Computed values

formula	space group	functional	result	expt.
ruthenium vanadium oxide Ru2VO5	C2/c, No. 15	r²SCAN+U	density 6.63 g/cm^3; formation energy ΔE_cp relative to the most competing phases 83 meV atom⁻¹; Fermi-level density of states 0.14 per eV per atom	-
titanium tungsten oxide Ti2WO6	P-1, No. 2	r²SCAN+U	density 5.74 g/cm^3; formation energy ΔE_cp relative to the most competing phases 54 meV atom⁻¹	-
vanadium(II) oxide	Cmcm, No. 63	r²SCAN+U	density 5.55 g/cm^3; formation energy ΔE_cp relative to the most competing phases 19 meV atom⁻¹	VO (Fm-3m): density = 5.758 g/cm³
Y4B	Cmcm	r²SCAN	density 4.44 g/cm^3; formation energy ΔE_cp relative to the most competing phases 35 meV atom⁻¹; cohesion energy 4.69 eV atom⁻¹; Fermi-level density of states 0.72 per eV per atom	-
Mn4O5(OH)3	P1, No. 1	r²SCAN+U	density 4.56 g/cm^3; formation energy ΔE_cp relative to the most competing phases 26 meV atom⁻¹	-
SrPtAs2O5	P2_1/c, No. 14	r²SCAN	density 5.97 g/cm^3; formation energy ΔE_cp relative to the most competing phases 77 meV atom⁻¹; cohesion energy 4.73 eV atom⁻¹	-
molybdenum nickel phosphide MoNi4P	Pnma, No. 62	r²SCAN	density 8.83 g/cm^3; formation energy ΔE_cp relative to the most competing phases 65 meV atom⁻¹; cohesion energy 4.85 eV atom⁻¹; Fermi-level density of states 0.72 per eV per atom	-
intermetallic MnAl2Sn	P-1, No. 2	r²SCAN	density 4.83 g/cm^3; formation energy ΔE_cp relative to the most competing phases 46 meV atom⁻¹	-
intermetallic Nb2Mn3Ga	P6_3/mmc, No. 194	r²SCAN	density 7.90 g/cm^3; formation energy ΔE_cp relative to the most competing phases 12 meV atom⁻¹; cohesion energy 4.42 eV atom⁻¹; Fermi-level density of states 0.57 per eV per atom	-
tantalum silicide Ta4Si	P2/c, No. 13	r²SCAN	density 14.54 g/cm^3; formation energy ΔE_cp relative to the most competing phases 57 meV atom⁻¹	-
Rh2SbTe6	Pm, No. 6	r²SCAN+rVV10	density 7.60 g/cm^3; formation energy ΔE_cp relative to the most competing phases 55 meV atom⁻¹; cohesion energy 3.59 eV atom⁻¹; Fermi-level density of states 0.41 per eV per atom	-
cesium lanthanum germanide CsLaGe	Pnma, No. 62	r²SCAN	density 5.20 g/cm^3; cohesion energy 3.27 eV atom⁻¹	-